* amorphous InGaZnO4 of low density (5.24 g/cm³), In atom (bonded to 6 O; 3.35 Å from the defect) at an O vacancy holding one H (charge -1; as H on metal; the missing O was bonded to 2 In and 1 Zn; nearest metals In at 1.5 Å, In at 1.8 Å, Zn at 2.1 Å, Ga at 3.3 Å and Zn at 3.5 Å): LAK on r2SCAN geometries (remark: such values missed their lab check, which had only other elements; a learned potential made the glass; it may ionize in a larger cell; metals trap two of the electrons, and in HSE06 such forms are almost never as stable as charge +1) ¹¹⁵In C_Q -114 MHz
* Si, substitutional sulfur atom paired with a substitutional gold atom, lowest-energy structure taken separately for each charge: HSE06 (remark: the spin is unsure) ΔV_rel (q = +1, EF = EV) 3.3 Å³, defect relaxation volume in charge state +1 at EF = E_CBM 0.4 Å³, formation energy shift per percent of tensile biaxial (001) strain, q = +1, at EF = EV -25 meV/%, lowest slope of formation energy vs. tensile strain among defect orientations, uniaxial stress along [110], charge +1, Fermi level at the valence band maximum -42 meV/%, formation energy change per unit tensile strain under [110] uniaxial stress, highest value over orientations, q = +1, EF at the valence band maximum 18 meV/%